Q: What does the DFT code (rVV10) give for Cu on B in MER-type silica with 0 Ge?
A: The N2 binding strength is 74.1 kJ mol⁻¹, the CO2 binding strength is 54.9 kJ mol⁻¹, the mass density is 1.98 g/cc and the limiting pore aperture is 3.6 Å.